Simulation summary

| compound | system | method | remark | Cu–H bond length [Å] | smallest bond length d(Cu–Cu) [Å] | maximum bond distance r_max(Cu–Cu) [Å] |
|---|---|---|---|---|---|---|
| clean Cu(111) surface | surface Cu atom (bonded to H and 9 Cu; level with the adsorbate-free surface's top heavy atom; one of 3 alike) beside reacted HBr (split into Br (on Cu) and H (on Cu)), areal coverage of 1.14 per square nanometer | r²SCAN+rVV10 | other products may be lower | 1.72 | 2.50 | 2.54 |